Computed values

crystal, case, functional, remark, result
N_2O≡Si dangling bond near the Si(001)/Si2N2O interface, 3.5 Å from interface 1 on the amorphous Si2N2O side, HSE06, one site in one model; shallow levels aren't counted, stable charge across the gap of Si 0.00 e
"GaN (wurtzite), Sc content 8.33% of cation sites", "(0001) layer biaxially strained by 0%, one Ga44Sc4N48 quasirandom cell, no configurational averaging", LDA, the same calculation in r2SCAN+rVV10 missed its lab check, optical permittivity perpendicular to c 5.79; optical permittivity along c 5.97